First-principles data

- orthorhombic Al₂TiGe in Cmcm, (010) slab: r2SCAN work function Φ 4.01 eV
- rhombohedral ThLaB₄C₂ in R3̄m, (0001) slab: PBEsol work function Φ 2.35 eV
- orthorhombic Sn₂Zr in Cmcm, (021) slab: r2SCAN work function Φ 4.41 eV
- monoclinic Al₈Mo₂W in C2/m, (312̄) slab: r2SCAN work function Φ 4.57 eV
- rhombohedral Sn₂PBr in R3̄m, (101̄4) slab: r2SCAN+rVV10 work function Φ 3.88 eV
- rhombohedral AcRaS₂ in R3̄m, (0001) slab: r2SCAN work function Φ 2.56 eV
- tetragonal manganese disilicide in I4/mmm, (101) slab: r2SCAN work function Φ 4.95 eV
- Ti2Mo2Ru in I4/mmm, (215) surface: r2SCAN work function Φ 3.83 eV
- Co2Rh in Cmcm, (311) surface: r2SCAN work function Φ 4.73 eV
- hexagonal Sn₂Rh₃B in P6/mmm, (213̄0) slab: PBEsol work function Φ 4.35 eV
- Hf4ZnPb2C2 in R3m, (0001) surface: r2SCAN work function Φ 4.78 eV
- trigonal Ti₃H in P3̄m1, (0001) slab: r2SCAN work function Φ 4.59 eV
- α-ThSi2-type lanthanum disilicide, (105) slab: r2SCAN work function Φ 3.60 eV
- rhombohedral HfSc₃N in R3̄m, (0001) slab: r2SCAN work function Φ 3.68 eV
- trigonal Ru₃Mg in P3̄m1, (0001) slab: r2SCAN work function Φ 4.27 eV
- orthorhombic YCa₅Ge₃ in Cccm, (131) slab: r2SCAN work function Φ 1.97 eV
- TaW2Mo in Pmma, (100) surface: r2SCAN work function Φ 4.69 eV
- orthorhombic Ir₃Si₄ in Pnma, (101) slab: r2SCAN work function Φ 4.58 eV
- rhombohedral BiSn₂Ba in R3̄m, (022̄1) slab: r2SCAN+rVV10 work function Φ 3.41 eV
- tetragonal W₄Ta in I4/mmm, (107) slab: r2SCAN work function Φ 4.56 eV
- MoGa2 in Cmcm, (151) surface: r2SCAN work function Φ 4.48 eV
- tetragonal In₃Te₂Se in I4/mmm, (310) slab: r2SCAN+rVV10 work function Φ 4.35 eV
- trigonal Ti₂HfAgSe₆ in P3̄1m, (21̄1̄2) slab: r2SCAN work function Φ 4.99 eV
- orthorhombic Pt₃NiCs₂Ge₄ in C222, (010) slab, spin polarization neglected: PBEsol work function Φ 1.08 eV
- hexagonal Hf₂YB₆ in P6/mmm, (112̄1) slab: r2SCAN work function Φ 3.78 eV
- tetragonal Hf₂ScBaN₄ in P4/nmm, (001) slab: r2SCAN work function Φ 2.53 eV
- orthorhombic bismuth monoselenide in Cmcm, (110) slab: r2SCAN+D4 work function Φ 4.21 eV
- tetragonal W₂NbB in P4₂/n, (120) slab: r2SCAN work function Φ 3.86 eV
- tetragonal RhRuGe₃ in P4̄c2, (112) slab: r2SCAN work function Φ 4.60 eV
- Sr3La2Pb3 in P63/mcm, (10-12) surface: r2SCAN work function Φ 3.21 eV
- KWO3 in Pm-3m, (310) surface: r2SCAN work function Φ 3.26 eV
- CoPt2 in I4/mmm, (103) surface: r2SCAN work function Φ 5.21 eV